Calculated properties

Calculations on amorphous W73Ni27 with DFT-r2SCAN (remark: a learned potential made the glass) yield a tensile modulus of 181.346 GPa. Calculations on amorphous Fe55B23Ta15Ga7 with DFT-r2SCAN (remark: a learned potential made the glass; the density missed its lab check) yield a tensile modulus of 152.032 GPa, a mean coordination by solid-angle shells of 11.790 and a mean bond length by solid-angle shells of 2.528 Å. Calculations on amorphous W71Ni29 with DFT-r2SCAN (remark: a learned potential made the glass) yield a tensile modulus of 181.659 GPa. With DFT-r2SCAN, we obtain for amorphous Zr57Si30W13 (remark: a learned potential made the glass; the density missed its lab check) a tensile modulus of 118.937 GPa, a mean coordination by solid-angle shells of 11.953 and a mean bond length by solid-angle shells of 3.019 Å. Calculations on amorphous Mg60Ni21Al19 with DFT-r2SCAN (remark: a learned potential made the glass) yield a tensile modulus of 60.703 GPa. With DFT-r2SCAN, we obtain for amorphous W68Ta21Si11 (remark: a learned potential made the glass) a tensile modulus of 180.762 GPa. Calculations on amorphous Zr67Nb18P15 with DFT-r2SCAN (remark: a learned potential made the glass) yield a tensile modulus of 86.590 GPa. With DFT-r2SCAN, we obtain for amorphous Cu53Ni33Si14 (remark: a learned potential made the glass) a tensile modulus of 94.676 GPa.